Calculated properties

Q: What does vdW-DF-C09 give for IrSn₂ (space group Fm-3m)?
A: The electronic DOS in a window of about ±0.4 eV centered on the Fermi energy is 0.450 states/eV per atom.

Q: What does PBEsol give for Ca₂SrFeO₆ (space group I4/m) (remark: doubtful: the run may have ended in a false, metastable or unconverged electronic or spin state)?
A: The electronic DOS in a window of about ±0.4 eV centered on the Fermi energy is 0.458 states/eV per atom, the spin polarization P close to the Fermi level is 9.67 % and the maximum spin magnetic moment on a single atom is 2.347 Bohr magnetons.

Q: What does TPSS give for Cs₂NbCl₄Br₂ (space group I4/mmm)?
A: The electronic DOS in a window of about ±0.4 eV centered on the Fermi energy is 0.845 states/eV per atom.

Task: estimate the HSE06 result for Ti₃VN₄ (space group Cmmm).
Answer: electronic DOS in a window of about ±0.4 eV centered on the Fermi energy 0.360 states/eV per atom